Calculated properties

amorphous SiO2 of ordinary density, built by bond switching, one NH3 molecule by transition-state theory on r2SCAN on r2SCAN+rVV10 geometries (remark: not checked against measurements; the glass is a bond-switching model; may hold only below about 10^1 Pa; uncertain by an order of magnitude or more; a real film may be far more permeable; in some cells a lower path may be missing) → log10 of the permeability in mol/(m s Pa) (dilute gas, 25 °C, median over 5 cells) -28.1